Compound	Space group	Case	Theory	Result
Y₂ScInN₄	#10	-0.5% biaxial strain in the (010) plane	MACE-MPA-0+D3(BJ) (machine-learned potential)	V/N 13 Å³ per atom
B₂NAs	#160	-	GGA-PBE	mean density of states in a window of roughly ±0.2 eV centred on EF 0.030 states/eV per atom
Cd₅ZnS₅Se	#157	-	PBEsol+D3	E_form -0.7 eV/atom
WSe₂ (tungsten diselenide)	-	nanosheet	HSE06@PBE	ionisation energy 5.3 eV